* CaPtBi2 [#129]: r²SCAN+rVV10 bare conduction-electron plasma energy E_p 5.11 eV, minimum principal-axis bare plasma energy ħω_p,min 2.57 eV, lowest plasmon energy 12.72 eV, LSPR quality factor −ε′/ε″ (λ = 633 nm) 1.3, fraction of incident sunlight absorbed by an opaque specimen 31 %, fraction of daylight transmitted by a 10-nm-thick film 43 %
* Ce3PN5 [#140]: r2SCAN electron effective mass m_n* (density of states) 14 m_0, effective density of states at the conduction band edge at room temperature 1.3e+21 cm⁻³, spacing of the two lowest conduction bands in the spin channel of the CBM 0.00 eV, spin splitting between the conduction band edges 0.40 eV, m_h* 36 m_0, density-of-states mass m_d* for holes 14 m_0
* NaTlPb2Cl6 [#146]: r²SCAN shifted to the HSE06 gap + SOC long-wavelength limit of the optical refractive index n_∞ 1.99, electronic contribution to the dielectric constant 3.97, index of refraction at 589 nm 2.08, long-wavelength refractive-index anisotropy 0.033, birefringence at 589 nm 0.037, reciprocal dispersive power 14
* CsPb2PuO6 [#146]: r2SCAN computed electronic band gap 1.57 eV
* K2PdAs2Se6 [#147]: r²SCAN+rVV10 electron effective mass m_n* (density of states) 2.9 m_0, effective density of states at the conduction band edge at room temperature 1.2e+20 cm⁻³, gap to the next-higher conduction band 0.52 eV, m_h* 1.5 m_0, density-of-states mass m_d* for holes 3.9 m_0, effective DOS N_v (T = 300 K) 1.9e+20 cm⁻³
* HfTi2C [#65]: r2SCAN N(E_F) including spin-orbit coupling 0.73 per eV per atom, cohesive energy per atom with spin-orbit coupling (SOC) 6.23 eV per atom
* C5H5CoN5O3 [#2]: r²SCAN+rVV10 largest spin magnetic moment in an atom-centered sphere 2.55 Bohr magnetons
* LaPt2GaAl [P4/nmm]: r2SCAN volume 19.5 Å³/atom
* Sc2Cu6Zn [#164]: r2SCAN interband contribution to ε_2 at 0.5 eV 98, interband contribution to ε_2 at 0.75 eV 63, interband contribution to ε_2 at 1 eV 50, interband contribution to ε_2 at 1.25 eV 28, interband contribution to ε_2 at 1.5 eV 19, interband contribution to ε_2 at 2 eV 11
* Rb3P2Cl9 [P-3m1]: r²SCAN+rVV10 mean Rb Bader volume 27.2 Å³, mean P Bader volume 12.1 Å³, mean Cl Bader volume 29.4 Å³
* Ba2YbIrO6 [#225]: r2SCAN N(E_F) including spin-orbit coupling 0.30 per eV per atom
* EuCoO3 [#62]: r²SCAN+U effective DOS N_v (T = 300 K) 9.7e+19 cm⁻³, valence-band separation E_v1 − E_v2 within the VBM spin channel 0.00 eV, energy separation between the spin-up and spin-down valence-band maxima 0.38 eV